Simulation summary

With PBEsol, we obtain for cubic Tc7Pa4Ge6 in Im-3m a net magnetization of 0.00 Bohr magnetons per atom.
Calculations on triclinic Cu6Ge5O18C in P1 with r2SCAN+U yield a net magnetization of 0.00 Bohr magnetons per atom.
Calculations on trigonal Sn7PtCs8I8O48 in P312 with r2SCANh yield a net magnetization of 0.00 Bohr magnetons per atom.
Calculations on orthorhombic Al4Ge3O12 in P21212 with r2SCAN yield a net magnetization of 0.00 Bohr magnetons per atom.
Calculations on monoclinic Ir9Rh14Tb8Ba4 in P2/m with r2SCAN (remark: 4f moments left out) yield a net magnetization of 0.00 Bohr magnetons per atom.
Calculations on tetragonal Nb4Ta26CsS4 in I4/mmm with r2SCAN yield a net magnetization of 0.00 Bohr magnetons per atom.
With r2SCAN+rVV10, we obtain for 10H-SiC in P3m1 a net magnetization of 0.00 Bohr magnetons per atom.
Calculations on tetragonal Zn4Se3Cl2 in I-4m2 with r2SCAN+rVV10 yield a net magnetization of 0.00 Bohr magnetons per atom.
With r2SCAN, we obtain for TiMo in Pm-3m a net magnetization of 0.00 Bohr magnetons per atom.
Calculations on tetragonal PdSr2BaBO2N in P4/nmm with r2SCAN+rVV10 yield a net magnetization of 0.00 Bohr magnetons per atom.
Calculations on monoclinic Hf3Sc6Y2S9 in Cm with r2SCAN yield a net magnetization of 0.00 Bohr magnetons per atom.
Calculations on orthorhombic SbOCl in Pnma with r2SCAN+D4 yield a net magnetization of 0.00 Bohr magnetons per atom.
With r2SCAN, we obtain for trigonal AuPtTi2BN in P-3m1 a net magnetization of 0.00 Bohr magnetons per atom.
Calculations on Ta2W2Pt in P4/nmm with revTPSS yield a net magnetization of 0.00 Bohr magnetons per atom.
Calculations on orthorhombic IrHfAgS4 in Ima2 with r2SCAN+rVV10 yield a net magnetization of 0.00 Bohr magnetons per atom.
Calculations on Co2ZnGa4Si in P2 with r2SCAN+rVV10 yield a net magnetization of 0.00 Bohr magnetons per atom.